| Crystal | Space group | System | Theory | Remark | Result |
|---|---|---|---|---|---|
| 0.5 ML O(3-fold hollow)/Mo(110)-(2×1) | - | Cl atom (in ClH2Si; bonded to Si) of reacted SiH2Cl2 (split into ClH2Si (on O) and Cl (on Mo)), adsorbate coverage of 0.89 per nm² | RPBE ΔSCF on r2SCAN+rVV10 geometries | not checked against measurements; other products may be lower | ΔBE(Cl 2p3/2) vs. Cl bonded to Si in SiH<sub>2</sub>Cl<sub>2</sub>(g) (adsorbate-free surface work function Φ added) -1.41 eV |
| amorphous InGaZnO<sub>4</sub> | - | O atom (neighbours Zn at 2.00 Å (which has 4 O), In at 2.15 Å (6 O), In at 2.16 Å (6 O), In at 2.20 Å (6 O)), defect-free, melt-quenched sample 2, broadened by 1 eV, energy scale aligned to the experimental peak of ZnO | r2SCAN with a full core hole | not checked against measurements; a learned potential made the glass | absolute height of the 1st of 3 peaks in the oxygen K-edge absorption spectrum 0.95 Mb; peak absorption cross section at the oxygen K edge (2nd peak out of 3) 0.79 Mb; O K-edge XAS peak height (absolute cross section, 3rd of 3 peaks) 0.81 Mb |
| methyl-terminated amorphous SiO<sub>2</sub> with residual OH (2.8 Si-CH<sub>3</sub> and 1.4 OH per nm²), a model of SiOCH | - | reaction OH* + HexSH → C6H13S* + H2O (HexSH = hexanethiol), 1.45 nm² surface unit cell, gas-phase pressure of 10 Pa | transition-state theory on optB88-vdW//r2SCAN+rVV10 | r2SCAN+rVV10 missed its lab check on sticking probabilities; one patch of a glass that a learned potential made; the slab may have a lower form | Arrhenius activation energy for reaction from the adsorbed state (250 °C) 1.74 eV; log10(k/s⁻¹) from the adsorbed state at 250 °C -4.9; log10 of the reverse rate constant in s⁻¹ at 250 °C 2.7; decadic logarithm of the reaction probability per incident molecule at 250 °C -12.9 |
| amorphous HfO<sub>2</sub> surface with an F coverage of 6.7 nm⁻² | - | ligand transfer F* + AlCl2(CH3) → Cl* + AlFCl(CH3), which hands Cl to a top Hf atom (originally bonded to 5 F and 1 O), lateral cell area of 1.19 nm² | ωB97M-V//r2SCAN+rVV10 | r2SCAN+rVV10 missed its lab check on barriers; a higher saddle may lie on the way; one patch of a glass that a learned potential made; the surface is metastable, as it has a lower form | intrinsic barrier from the adsorbed state 0.51 eV; saddle-point energy relative to the separated reactants -1.67 eV; energy barrier of the back reaction from the adsorbed products 0.32 eV; overall activation barrier including product desorption (maximum energy increase from any state to a subsequent one) 2.16 eV |
| an isolated pair of neutral Cr and Tc atoms | - | lowest electronic state found, the interaction energy over the bare nuclei's repulsion | scalar-relativistic r2SCAN | not checked against measurements | φ(r = 0.6 Å) 0.0386; φ(r = 0.7 Å) 0.0248; φ(r = 0.8 Å) 0.0156 |
| reaction of adsorbed H<sub>2</sub> with adsorbed Br to give adsorbed HBr and adsorbed H on the (100) surface of TiN terminated by both N and Ti | - | - | harmonic transition-state theory on RPBE//rev-vdW-DF2 | freeing the products takes more than this barrier; a reactant or product has no intact minimum | log₁₀(k<sub>1</sub>/s⁻¹), forward step, per site with θ = 1 for each adsorbed reactant, T = 200 °C -7.1; log₁₀(k<sub>1</sub>/s⁻¹), forward step, per site with θ = 1 for each adsorbed reactant, T = 300 °C -3.7; log₁₀(k<sub>1</sub>/s⁻¹), forward step, per site with θ = 1 for each adsorbed reactant, T = 400 °C -1.3 |
| zinc-blende InP | F-43m | I on P's site, charge +2 | HSE06 | - | nearest-neighbor I–In distance (4 In atoms) 3.01 angstrom; stretching force constant between iodine and each of its 4 nearest indium atoms 1.5 eV/Å² |
| gaseous CrO2Cl⁻ | - | triplet, anion of: chlorodioxochromium | ωB97X-D3(BJ) | - | harmonic vibrational frequency of mode 1 of 6 (ascending order) 166 1/cm; harmonic vibrational frequency of mode 2 of 6 (ascending order) 182 1/cm; harmonic vibrational frequency of mode 3 of 6 (ascending order) 275 1/cm; harmonic vibrational frequency of mode 4 of 6 (ascending order) 402 1/cm; harmonic vibrational frequency of mode 5 of 6 (ascending order) 1006 1/cm; harmonic vibrational frequency of mode 6 of 6 (ascending order) 1007 1/cm |
| RP Sr<sub>5</sub>Ti<sub>4</sub>O<sub>13</sub> | - | (001) film clamped to the lattice of SrRuO3, space group C2/c, the ideal Ruddlesden-Popper cell's axes a ≤ b | LDA | not checked against measurements | lattice parameter a 3.864 angstrom; b lattice parameter 3.864 angstrom; c-axis length 35.394 angstrom; V<sub>f</sub>.u. 264.26 Å^3; average bond angle at anions shared by neighboring octahedra 174.1 degrees; maximum deviation of the cell angles from 90° 0.1 degrees |
| gaseous Cu(NH2)2 | - | name: diamidocopper | CCSD(T)//ωB97X-D3(BJ) | not checked against measurements | vertical ionization energy 8.02 eV; adiabatic IE with rearrangement upon ionization 7.69 eV; vertical EA 1.61 eV; adiabatic electron affinity 1.88 eV; vertical photodetachment energy of the anion 2.79 eV |
| reaction Ru(acac)2(CO)2* + O* → Ru(acac)2(CO)* + CO2* on Ru(10-15) | - | acac: acetylacetonate | r2SCAN+rVV10//rev-vdW-DF2 | this method puts whole depositions too far uphill | energy of reaction with all species adsorbed separately -1.54 eV |
| Si(111), with one H on each top Si atom, after adsorbing 6.9 H per nm² | - | removal of one surface atom as SiH3(g), 1.15 nm² cell | RPBE//r2SCAN+rVV10 | not checked against measurements; a rebuilt layer, which a real surface needn't reach; an upper bound | energy cost of removal at the easiest site found, with any ligands abstracted from the surface 1.69 eV |